ωB97X-D3(BJ) run on intermediate of the gas-phase ligand exchange Ir(hfac)(CO)2 + BH3 → IrH(CO)2 + BH2OC(CF3)(CHC(CF3)(O)), singlet, with both the old and the new bonds; hfac: hexafluoroacetylacetonate finished: d(B–O) for the bond formed by the reaction = 1.50 Å, Mayer bond order of the B–O bond formed in the reaction = 0.74
B3LYP-D4/C-PCM run on the first transition state in the aqueous cleavage of the B-O bond of B(OH)2-OSi(OH)3 (a cluster model of borosilicate glass) by HF2⁻, 2 further explicit waters, etchant at 1 mol/L, associative path; at this point: B-F forms finished: interatomic distance r(B-O) for the bond to the departing group = 1.416 Å, imaginary frequency magnitude = 266 cm^-1, bond-forming B–F distance = 1.919 Å, bond angle between the attacking and departing groups = 99 °
ωB97X-D3(BJ) run on reactant complex of the gas-phase ligand exchange Co(acac)2 + BCl3 → Co(acac)Cl + BCl2OC(CH3)(CHC(CH3)(O)), quartet; acac: acetylacetonate finished: d(B–O) for the bond formed by the reaction = 2.59 Å, Mayer bond order of the B–O bond formed in the reaction = 0.07
ωB97X-D3(BJ) run on transition state of the gas-phase ligand exchange Cu(dmap)2 + BCl3 → Cu(dmap)Cl + BCl2OCH(CH2N(CH3)2)(CH3), doublet path; dmap: 1-dimethylamino-2-propoxide finished: r(B–O) for the bond being formed = 1.36 Å, Mayer's bond order for the nascent boron-oxygen bond = 1.33